Computed values

With OFR2, we obtain for AgSn (space group P2/m, #10) (remark: doubtful: it includes the strain energy of another functional's geometry) an E_form of 0.14 eV per atom.